Calculated properties

Q: What does DFT-PBEsol give for LaYO2F2 [R3m]?
A: The calculated band gap is 4.47 eV.

Task: estimate the DFT-PBEsol result for α-Nb2C [Pnma, orthorhombic] (under uniaxial strain of +0.8% in the [010] direction).
Answer: density of states within about 0.4 eV of the Fermi level 0.465 states/eV per atom, energy relative to the unstrained cell 0.946 meV/atom and uniaxial stress, positive in tension 2.831 GPa